Relaxed structures from a DFT study of these cases:
- an O vacancy with added F near the interface of amorphous HfO2 on amorphous Al2O3
- an O vacancy near the interface of amorphous HfO2 on amorphous Al2O3

They can include metastable forms and reference structures, such as a clean host or a free molecule. Learned potentials proposed many of the starting structures, and made any amorphous part.

A periodic cell (Al52FHf40O157, charge +1), relaxed in r2SCAN:
250
Lattice="11 0 0 0 11 0 0 0 23.3476" pbc="T T T"
O 0.716 4.513 0.137
Hf 0.035 6.542 0.223
Hf 1.127 9.466 0.327
Hf 4.635 2.227 0.435
O 2.322 0.14 0.527
O 9.596 3.092 0.514
O 3.87 5.388 0.521
O 6.969 7.196 0.525
Hf 8.104 1.807 0.798
O 9.888 8.125 1.045
Hf 7.964 8.842 1.016
Hf 4.413 10 1.053
O 8.493 10.914 1.358
O 1.381 7.637 1.473
O 4.328 7.762 1.455
O 0.833 1.918 1.629
O 7.456 4.962 1.591
O 6.241 9.755 1.732
Hf 5.409 5.755 1.922
O 4.36 1.019 1.995
O 5.003 3.642 2.011
Hf 10.967 3.763 2.112
O 10.201 5.737 2.103
O 0.584 9.94 2.257
O 6.969 1.653 2.607
Hf 2.014 0.583 2.718
O 3.179 9.825 2.664
O 1.634 4.3 2.941
Hf 10.681 8.132 2.97
O 8.475 8.959 3.071
Hf 2.96 7.871 3.235
O 6.7 6.702 3.348
Hf 7.396 10.75 3.269
Hf 8.365 5.357 3.363
O 3.93 6.108 3.352
O 9.495 3.544 3.536
Hf 5.14 2.382 3.594
O 3.243 1.646 4.041
O 1.231 7.021 3.964
O 8.959 0.633 4.227
O 6.995 3.955 4.16
O 9.45 6.994 4.314
O 0.942 0.732 4.408
Hf 2.631 4.915 4.474
O 6.139 9.675 4.471
O 4.441 3.978 4.695
Hf 7.527 7.963 4.836
O 0.003 9.001 4.848
Hf 8.351 2.464 4.931
O 3.529 8.367 5.065
O 6.359 1.638 5.212
O 1.784 3.384 5.538
Hf 10.391 10.803 5.484
O 7.598 6.009 5.651
O 8.625 9.498 5.684
Hf 2.303 1.398 5.892
Hf 6.018 4.639 5.923
Hf 0.059 7.138 5.893
O 1.812 5.927 6.134
Hf 4.805 9.46 6.089
O 4.108 0.41 6.202
O 10.024 1.948 6.173
O 10.327 5.2 6.167
F 4.346 6.019 6.541
O 7.8 3.521 6.588
O 6.514 8.336 6.595
O 1.271 10.86 6.699
O 4.888 3.32 7.134
Hf 0.795 4.137 7.138
Hf 5.705 1.426 7.338
Hf 8.612 5.299 7.441
O 1.129 8.137 7.36
O 7.766 0.849 7.513
Hf 7.803 9.752 7.502
O 9.91 10.525 7.539
O 9.505 7.245 7.594
O 1.637 2.332 7.796
Hf 2.8 7.013 7.784
O 5.822 10.392 7.842
O 6.532 5.275 7.885
O 3.8 8.779 7.886
Hf 9.541 1.645 8.139
O 10.06 3.753 8.299
Hf 0.721 9.936 8.388
O 1.521 5.458 8.477
O 4.007 1.019 8.782
Hf 5.184 4.241 8.944
O 6.2 2.417 9.113
O 4.175 6.048 9.318
O 8.404 9.248 9.343
O 0.032 0.79 9.398
O 8.631 5.581 9.471
Hf 4.341 10.07 9.453
Hf 2.296 1.804 9.672
O 3.264 3.667 9.657
O 2.211 10.45 9.71
Hf 9.511 7.441 9.769
O 0.087 8.715 9.926
O 8.973 2.215 10.01
O 2.343 7.417 9.969
O 5.823 8.536 10.029
Hf 2.187 5.312 10.366
O 0.873 3.731 10.503
Hf 9.653 4.088 10.503
O 5.858 10.964 10.597
O 10.686 6.076 10.943
Hf 4.558 7.28 10.93
Hf 5.642 1.899 10.982
O 5.624 4.04 10.964
Hf 7.33 9.629 11.051
Hf 10.225 0.904 11.336
O 3.729 1.623 11.311
O 3.687 9.09 11.297
Hf 1.585 8.975 11.411
O 8.492 7.877 11.452
O 1.32 1.465 11.621
O 8.281 0.328 11.766
O 8.291 4.481 12.006
O 3.271 5.996 12.019
O 6.204 6.573 12.039
O 10.227 2.78 12.144
Al 6.57 4.84 12.143
O 0.006 10.145 12.109
Al 0.936 3.203 12.23
Al 10.811 6.314 12.714
Al 2.769 1.237 12.774
O 6.514 2.098 12.778
O 1.17 7.503 12.824
O 0.765 4.837 13.041
Al 7.594 7.367 12.956
O 6.971 9.114 12.995
O 2.155 10.46 13.222
Al 8.142 1.334 13.362
O 2.283 2.936 13.389
O 9.148 6.341 13.536
Al 2.776 6.614 13.641
O 4.285 0.644 13.657
O 9.86 0.76 13.671
O 6.652 4.623 13.897
Al 0.362 10.683 13.881
Al 8.444 4.56 13.989
O 3.586 8.196 13.977
Al 5.659 1.526 14.246
O 8.667 2.822 14.304
Al 3.619 10.017 14.263
O 4.408 5.856 14.469
O 7.063 0.46 14.564
Al 1.569 4.116 14.681
O 6.799 7.329 14.726
Al 6.875 9.688 14.674
O 0.901 1.215 14.873
Al 10.26 2.139 14.906
Al 4.935 7.526 15.006
Al 5.413 4.604 15.138
O 1.977 5.862 15.09
O 10.848 9.65 15.216
O 10.86 3.857 15.3
O 5.207 9.495 15.279
O 5.243 2.799 15.41
O 8.259 9.175 15.646
O 8.452 5.221 15.792
O 3.091 10.812 15.78
Al 8.233 7.306 15.894
Al 2.208 1.349 16.047
O 2.411 3.207 16.002
O 10.006 7.087 16.207
O 9.688 1.229 16.318
Al 10.268 5.203 16.438
Al 9.343 10.428 16.358
Al 0.075 8.463 16.507
O 4.314 7.334 16.664
Al 2.296 6.274 16.83
O 5.856 4.893 16.883
Al 4.346 10.306 17.012
Al 5.522 2.395 17.182
O 1.641 7.936 17.171
O 5.332 0.713 17.344
Al 7.645 4.681 17.326
O 7.264 2.861 17.37
O 0.733 5.528 17.38
O 7.368 7.144 17.472
O 8.035 0.002 17.598
Al 8.546 1.677 17.553
O 10.357 9.696 17.636
O 2.467 1.549 17.758
Al 2.525 3.394 17.793
Al 5.621 7.609 17.8
O 9.582 4.385 17.927
O 3.186 5.18 17.923
O 5.524 9.325 18.01
O 2.969 10.079 18.22
O 4.393 3.153 18.401
Al 4.895 4.97 18.45
Al 2.121 8.671 18.708
Al 6.859 10.278 18.654
O 1.144 3.558 18.954
Al 0.134 5.069 19.049
O 9.159 2.052 19.136
O 7.61 5.13 19.074
O 5.315 6.579 19.162
Al 8.028 6.98 19.245
Al 10.668 10.375 19.244
Al 2.652 0.517 19.264
O 7.664 8.876 19.448
O 9.754 6.866 19.477
O 0.827 0.635 19.552
Al 8.796 3.833 19.577
O 0.672 8.993 19.683
O 3.028 7.913 19.992
O 6.677 0.433 20.072
O 1.099 6.225 20.069
Al 0.945 2.311 20.188
O 2.704 2.01 20.296
O 5.31 4.425 20.252
Al 3.933 3.221 20.408
O 9.42 10.775 20.396
Al 8.248 1.271 20.506
O 10.227 4.237 20.548
Al 0.002 7.564 20.457
O 3.71 10.65 20.576
O 7.795 3.019 20.825
Al 2.68 6.31 20.847
Al 5.765 6.072 20.934
O 7.281 6.995 20.956
Al 7.23 8.732 21.145
Al 5.252 0.294 21.244
O 2.958 4.54 21.191
Al 3.954 8.909 21.159
O 5.023 2.228 21.424
O 5.645 9.382 21.465
Al 6.353 3.453 21.63
O 4.378 6.954 21.706
O 0.416 2.409 21.9
O 0.112 8.083 22.169
Al 9.477 10.627 22.151
O 8.434 1.029 22.293
Al 10.329 3.868 22.34
O 6.428 5.062 22.337
O 8.348 9.285 22.392
O 2.018 6.4 22.579
O 9.415 5.528 22.745
O 3.137 8.904 22.86
O 0.039 10.93 22.853
O 5.072 0.341 23.024
Al 2.51 4.551 22.966
Al 1.268 1.529 23.253
O 6.559 2.703 23.305
O 2.767 2.775 23.267
Al 7.74 5.701 23.312
Al 3.529 7.098 23.329

A periodic cell (Al52FHf40O157, charge +1), relaxed in r2SCAN:
250
Lattice="11 0 0 0 11 0 0 0 23.3476" pbc="T T T"
Al 3.307 7.154 0.006
O 0.746 4.505 0.136
Hf 0.051 6.545 0.23
Hf 1.2 9.489 0.322
Hf 4.692 2.31 0.444
O 2.427 0.158 0.533
O 9.665 3.071 0.498
O 3.757 5.445 0.521
O 7.103 7.252 0.643
Hf 8.157 1.836 0.807
Hf 4.513 9.991 0.954
Hf 8.062 8.938 1.088
O 1.743 7.595 1.16
O 10.045 8.21 1.153
O 4.417 7.828 1.319
O 8.582 10.98 1.488
O 7.486 4.968 1.576
O 0.975 1.912 1.669
Hf 5.369 5.827 1.817
O 6.307 9.822 1.8
O 4.397 1.172 2.017
O 5.063 3.773 1.974
O 10.184 5.619 2.016
Hf 0.026 3.727 2.105
O 0.91 9.825 2.355
O 7.053 1.77 2.632
Hf 2.35 0.715 2.749
O 3.461 9.939 2.658
O 1.637 4.363 2.972
Hf 2.901 8.004 3.05
Hf 10.682 8.304 3.132
O 8.435 9.022 3.167
Hf 8.442 5.255 3.31
O 3.896 6.274 3.302
Hf 7.366 10.889 3.363
O 9.511 3.454 3.512
O 6.603 6.439 3.49
Hf 5.264 2.643 3.671
O 1.197 7.117 3.673
O 3.466 1.832 4.141
O 9.423 6.95 4.166
O 1.25 0.848 4.437
O 7.048 3.973 4.356
O 8.944 0.536 4.491
Hf 2.514 5.158 4.481
O 4.452 4.255 4.645
Hf 7.46 7.927 4.718
O 6.349 9.725 4.734
Hf 8.368 2.483 5.045
O 3.202 8.49 4.957
O 10.774 9.131 4.959
O 6.426 1.551 5.152
Hf 10.757 0.086 5.474
O 1.896 3.525 5.541
Hf 5.805 5.499 5.567
O 7.784 6.019 5.725
O 5.722 7.514 5.822
O 1.361 6.083 6.038
Hf 4.635 9.256 6.007
O 4.152 0.236 6.074
Hf 2.612 1.617 6.086
O 10.074 5.079 6.117
Hf 10.495 7.164 6.071
O 10.265 2.068 6.168
O 8.569 8.576 6.223
F 3.822 5.877 6.545
O 1.396 0.005 6.823
O 8.09 3.167 6.901
O 4.345 2.816 7.023
Hf 0.648 4.109 7.003
Hf 5.622 1.221 7.194
O 0.842 8.236 7.331
O 9.874 10.632 7.398
O 7.7 0.813 7.503
O 6.253 5.008 7.482
Hf 8.432 5.092 7.492
Hf 7.909 9.823 7.577
Hf 2.41 7.05 7.727
O 5.868 10.077 7.675
O 1.606 2.409 7.819
O 3.696 8.662 7.829
O 9.589 6.897 7.857
Hf 9.398 1.795 8.075
O 10.063 3.805 8.408
O 1.584 5.263 8.353
Hf 0.604 9.989 8.393
O 3.877 0.755 8.655
Hf 4.922 4.011 8.672
O 6.017 2.327 8.942
O 4.16 5.893 9.343
O 10.983 0.826 9.365
O 8.385 9.233 9.362
Hf 4.291 9.889 9.417
O 8.356 5.465 9.537
Hf 2.24 1.654 9.607
O 3.203 3.503 9.678
O 2.123 10.335 9.745
O 2.075 7.28 9.802
Hf 9.421 7.323 9.865
O 10.952 8.714 9.926
O 8.855 2.18 9.992
O 5.827 8.436 10.015
Hf 2.2 5.229 10.276
O 5.848 10.912 10.429
O 0.795 3.797 10.544
Hf 9.587 4.047 10.523
O 5.639 3.965 10.801
Hf 5.635 1.859 10.896
Hf 4.644 7.085 10.895
O 10.515 6.044 11.002
Hf 7.267 9.6 11.077
O 3.741 1.493 11.234
O 3.616 8.858 11.166
Hf 10.195 0.848 11.303
Hf 1.5 8.88 11.34
O 8.391 7.864 11.502
O 1.305 1.448 11.567
O 8.244 0.279 11.769
O 3.199 5.988 11.969
O 6.198 6.451 12.046
O 10.187 2.698 12.109
O 8.273 4.409 12.063
Al 6.543 4.696 12.087
O 10.994 10.118 12.102
Al 0.894 3.177 12.215
Al 2.76 1.204 12.717
O 6.488 2.085 12.716
Al 10.75 6.262 12.764
O 1.112 7.448 12.812
Al 7.52 7.313 12.994
O 6.84 9.075 13.001
O 0.665 4.774 13.089
O 2.146 10.449 13.202
Al 8.133 1.32 13.346
O 2.263 2.905 13.351
O 4.276 0.627 13.623
O 9.083 6.32 13.565
Al 2.742 6.612 13.611
O 9.838 0.723 13.675
O 6.595 4.558 13.877
Al 0.354 10.66 13.875
Al 8.388 4.525 13.998
O 3.556 8.19 13.975
Al 5.636 1.535 14.204
O 8.647 2.79 14.309
Al 3.594 10.012 14.255
O 7.029 0.458 14.535
O 4.382 5.846 14.451
Al 1.536 4.092 14.671
O 6.762 7.284 14.743
Al 6.837 9.693 14.672
O 0.883 1.193 14.879
Al 10.24 2.105 14.918
Al 4.901 7.512 15.006
Al 5.381 4.59 15.135
O 1.961 5.844 15.062
O 10.837 9.621 15.207
O 10.844 3.805 15.334
O 5.181 9.482 15.297
O 5.222 2.773 15.412
O 8.234 9.162 15.618
O 8.434 5.186 15.8
O 3.098 10.825 15.767
Al 8.214 7.288 15.897
Al 2.206 1.349 16.033
O 2.416 3.201 15.98
O 9.987 7.063 16.209
O 9.67 1.198 16.328
Al 10.262 5.177 16.434
Al 9.328 10.4 16.358
Al 0.065 8.438 16.5
O 4.293 7.31 16.666
Al 2.31 6.261 16.804
O 5.854 4.884 16.877
Al 4.343 10.3 17.004
O 1.633 7.915 17.149
Al 5.524 2.374 17.182
Al 7.638 4.659 17.331
O 0.753 5.491 17.34
O 5.341 0.694 17.389
O 7.263 2.843 17.365
O 7.354 7.16 17.481
Al 8.532 1.648 17.566
O 10.354 9.675 17.633
O 8.024 10.971 17.608
O 2.512 1.551 17.741
Al 2.549 3.391 17.774
Al 5.605 7.604 17.8
O 9.608 4.384 17.944
O 3.208 5.167 17.906
O 5.506 9.315 18.016
O 2.954 10.072 18.192
O 4.426 3.155 18.423
Al 4.919 4.97 18.459
Al 2.117 8.657 18.683
Al 6.83 10.282 18.671
O 1.182 3.53 18.945
Al 0.179 5.029 19.013
O 9.139 2.056 19.142
O 7.622 5.127 19.07
Al 2.693 0.506 19.244
O 5.327 6.579 19.175
Al 10.695 10.37 19.232
Al 7.995 6.991 19.27
O 0.86 0.631 19.537
O 9.71 6.921 19.515
O 7.61 8.881 19.499
Al 8.827 3.848 19.588
O 0.691 8.993 19.686
O 3.07 7.916 19.934
O 1.113 6.258 19.951
O 6.703 0.441 20.098
Al 1.005 2.295 20.194
O 2.757 1.984 20.295
O 5.365 4.439 20.277
Al 3.983 3.208 20.385
O 9.456 10.781 20.395
Al 8.269 1.282 20.535
O 10.28 4.24 20.538
Al 0.004 7.562 20.452
O 3.795 10.644 20.531
Al 2.689 6.308 20.764
O 7.859 3.055 20.884
Al 5.725 6.1 20.984
O 7.264 6.994 21.014
O 2.986 4.531 21.114
Al 3.987 8.891 21.134
Al 7.243 8.739 21.21
Al 5.287 0.323 21.263
O 5.075 2.253 21.427
Al 6.39 3.502 21.646
O 5.66 9.387 21.583
O 4.324 6.973 21.716
O 0.476 2.406 21.903
Al 9.545 10.627 22.138
O 0.078 8.093 22.171
O 8.471 1.006 22.318
Al 10.374 3.869 22.33
O 6.38 5.111 22.425
O 1.937 6.344 22.416
O 8.393 9.307 22.443
O 9.441 5.543 22.718
O 3.109 8.967 22.769
Al 2.503 4.562 22.887
O 0.081 10.954 22.897
O 5.174 0.419 23.046
O 2.82 2.801 23.233
Al 1.349 1.542 23.273
O 6.622 2.743 23.31
Al 7.776 5.741 23.319

A periodic cell (Al52FHf40O157, charge +1), relaxed in HSE06:
250
Lattice="11 0 0 0 11 0 0 0 23.3476" pbc="T T T"
O 0.716 4.514 0.137
Hf 0.027 6.539 0.224
Hf 1.121 9.467 0.325
Hf 4.632 2.228 0.429
O 2.313 0.143 0.522
O 9.598 3.082 0.511
O 3.875 5.389 0.514
O 6.977 7.193 0.512
Hf 8.1 1.805 0.787
O 9.884 8.121 1.046
Hf 7.963 8.839 1.006
Hf 4.411 10.005 1.045
O 8.481 10.914 1.348
O 1.367 7.642 1.471
O 4.323 7.757 1.452
O 0.837 1.92 1.629
O 7.444 4.965 1.583
O 6.239 9.751 1.722
Hf 5.404 5.75 1.923
O 4.355 1.018 1.986
O 4.996 3.637 2.008
Hf 10.966 3.764 2.11
O 10.195 5.728 2.093
O 0.581 9.944 2.25
O 6.965 1.649 2.602
O 3.17 9.822 2.644
Hf 2.012 0.58 2.713
O 1.619 4.298 2.962
Hf 10.683 8.141 2.97
O 8.472 8.959 3.062
Hf 2.963 7.872 3.228
O 3.922 6.104 3.348
O 6.705 6.697 3.344
Hf 7.399 10.747 3.253
Hf 8.363 5.358 3.353
O 9.49 3.546 3.53
Hf 5.14 2.382 3.594
O 3.247 1.636 4.042
O 1.234 7.037 3.965
O 8.95 0.631 4.224
O 7.001 3.957 4.154
O 9.453 6.993 4.304
O 0.947 0.727 4.408
Hf 2.636 4.91 4.479
O 6.154 9.683 4.47
O 4.45 3.98 4.695
Hf 7.535 7.967 4.829
O -0.001 9.001 4.845
Hf 8.349 2.464 4.926
O 3.554 8.381 5.042
O 6.356 1.657 5.218
Hf 10.389 10.807 5.483
O 1.8 3.383 5.553
O 7.604 6.012 5.647
O 8.634 9.493 5.688
Hf 2.302 1.394 5.89
Hf 6.035 4.632 5.924
Hf 0.069 7.143 5.891
O 1.82 5.929 6.136
Hf 4.815 9.463 6.09
O 4.108 0.414 6.216
O 10.014 1.929 6.171
O 10.347 5.207 6.177
O 7.817 3.532 6.575
F 4.348 6.017 6.565
O 6.523 8.346 6.585
O 1.258 10.866 6.699
O 4.91 3.324 7.139
Hf 0.81 4.139 7.148
Hf 5.707 1.425 7.35
Hf 8.627 5.304 7.433
O 1.139 8.137 7.361
O 7.766 0.85 7.525
Hf 7.809 9.755 7.501
O 9.906 10.526 7.541
O 9.518 7.243 7.599
O 1.645 2.327 7.802
Hf 2.804 7.015 7.795
O 5.827 10.39 7.84
O 6.549 5.271 7.879
O 3.81 8.776 7.881
Hf 9.548 1.641 8.142
O 10.073 3.747 8.297
Hf 0.719 9.938 8.39
O 1.547 5.451 8.482
O 4.026 1.019 8.806
Hf 5.206 4.244 8.946
O 6.205 2.421 9.121
O 4.188 6.04 9.343
O 8.396 9.235 9.342
O 0.032 0.778 9.402
O 8.649 5.578 9.462
Hf 4.349 10.064 9.456
Hf 2.307 1.801 9.68
O 3.288 3.656 9.658
O 2.217 10.447 9.703
Hf 9.513 7.439 9.774
O 0.095 8.711 9.928
O 8.999 2.215 10.014
O 2.359 7.408 9.97
O 5.817 8.541 10.043
Hf 2.225 5.301 10.365
O 0.897 3.74 10.514
Hf 9.666 4.093 10.508
O 5.861 10.964 10.603
Hf 4.559 7.284 10.948
Hf 5.63 1.898 10.982
O 5.636 4.037 10.968
O 10.673 6.074 10.956
Hf 7.333 9.627 11.057
Hf 10.231 0.911 11.345
O 3.721 1.622 11.326
O 3.68 9.089 11.298
Hf 1.584 8.973 11.414
O 8.493 7.879 11.456
O 1.32 1.468 11.624
O 8.288 0.325 11.766
O 8.296 4.483 12.005
O 3.274 5.998 12.029
O 6.211 6.571 12.04
O 10.235 2.791 12.141
Al 6.58 4.84 12.144
O 0.016 10.148 12.117
Al 0.94 3.207 12.238
Al 10.814 6.308 12.72
Al 2.762 1.237 12.787
O 6.507 2.088 12.776
O 1.169 7.498 12.825
Al 7.599 7.364 12.958
O 6.978 9.109 12.996
O 0.767 4.836 13.055
O 2.154 10.466 13.235
Al 8.137 1.331 13.359
O 2.272 2.93 13.402
O 9.15 6.337 13.54
O 4.275 0.651 13.672
O 9.864 0.77 13.662
Al 2.775 6.613 13.651
O 6.656 4.629 13.895
Al 0.361 10.686 13.887
Al 8.447 4.56 13.986
O 3.582 8.197 13.985
Al 5.659 1.524 14.25
O 8.665 2.822 14.294
Al 3.616 10.021 14.273
O 4.411 5.863 14.474
O 7.062 0.453 14.556
Al 1.558 4.112 14.69
O 6.801 7.338 14.729
Al 6.874 9.68 14.673
O 0.891 1.212 14.887
Al 10.252 2.139 14.905
Al 4.933 7.532 15.012
Al 5.419 4.612 15.135
O 1.977 5.856 15.097
O 10.836 9.654 15.219
O 10.849 3.856 15.305
O 5.204 9.499 15.272
O 5.247 2.809 15.401
O 8.255 9.175 15.652
O 8.448 5.221 15.796
O 3.086 10.812 15.788
Al 8.231 7.307 15.898
O 2.4 3.202 16.008
Al 2.202 1.348 16.051
O 10 7.09 16.209
O 9.666 1.228 16.309
Al 10.255 5.202 16.442
Al 9.338 10.429 16.358
Al 0.066 8.468 16.509
O 4.329 7.342 16.668
Al 2.271 6.267 16.834
O 5.852 4.888 16.883
Al 4.346 10.317 17.015
Al 5.516 2.411 17.173
O 1.632 7.934 17.173
O 5.321 0.731 17.327
Al 7.639 4.685 17.33
O 7.258 2.865 17.371
O 0.716 5.528 17.386
Al 8.532 1.675 17.549
O 7.369 7.138 17.477
O 8.031 0.001 17.602
O 10.358 9.707 17.634
O 2.457 1.548 17.76
Al 2.52 3.391 17.796
Al 5.628 7.617 17.802
O 9.574 4.385 17.93
O 3.175 5.182 17.916
O 5.529 9.337 18.005
O 2.969 10.079 18.224
O 4.383 3.162 18.394
Al 4.882 4.977 18.441
Al 2.116 8.673 18.707
Al 6.867 10.271 18.661
O 1.141 3.561 18.957
O 9.149 2.048 19.128
Al 0.124 5.067 19.056
O 7.607 5.128 19.077
O 5.31 6.58 19.157
Al 8.027 6.97 19.249
Al 10.668 10.379 19.243
Al 2.648 0.518 19.262
O 7.661 8.868 19.448
O 9.752 6.856 19.488
O 0.827 0.635 19.559
Al 8.792 3.826 19.572
O 0.662 8.991 19.677
O 3.015 7.918 19.999
O 6.674 0.425 20.072
O 1.095 6.222 20.073
Al 0.949 2.313 20.188
O 5.301 4.428 20.243
O 2.706 2.014 20.287
Al 3.928 3.229 20.404
O 9.416 10.776 20.391
Al 8.243 1.268 20.498
O 10.222 4.223 20.548
Al 0.001 7.562 20.456
O 3.706 10.652 20.575
O 7.786 3.011 20.812
Al 5.761 6.069 20.925
Al 2.676 6.314 20.852
O 7.272 6.996 20.951
Al 7.222 8.73 21.14
Al 5.246 0.292 21.238
O 2.956 4.545 21.191
Al 3.947 8.911 21.158
O 5.016 2.233 21.419
O 5.638 9.382 21.456
Al 6.349 3.451 21.619
O 4.372 6.954 21.698
O 0.422 2.409 21.9
Al 9.472 10.628 22.143
O 0.11 8.075 22.168
O 8.434 1.031 22.284
Al 10.33 3.863 22.342
O 6.431 5.058 22.321
O 8.34 9.289 22.384
O 2.018 6.4 22.584
O 9.413 5.517 22.745
O 0.031 10.922 22.849
O 3.138 8.905 22.86
O 5.064 0.344 23.015
Al 2.51 4.556 22.963
Al 1.268 1.537 23.256
O 6.555 2.7 23.295
O 2.767 2.781 23.265
Al 7.737 5.695 23.305
Al 3.532 7.097 23.323
